formula, space group, functional, result
IrPt3Cu4As, Amm2, r2SCAN, bulk modulus B 201 GPa
Cs2PbGe, R3, r2SCAN, magnetic moment per atom 0.00 μB per atom